reaction Mo(PhEt)2* → Mo(PhEt)* + PhEt* on Mo(110) precovered with 1.1 PhEt per nm², 1.75 nm² cell, PhEt: ethylbenzene by optB88-vdW//rev-vdW-DF2 (remark: the same calculation in rev-vdW-DF2 missed its lab check on clean surfaces' barriers; the clean surface's value is doubtful; only an estimate, as no saddle converged) => ΔΔE_TS (covered − clean, each vs. gas phase) 0.29 eV